## Gd on BeTe(110)
r2SCAN meta-GGA results
γ_int: -1.37 J/m²

## Au/InAs(110) interface
r2SCAN meta-GGA results
γ_int: 0.478 J/m²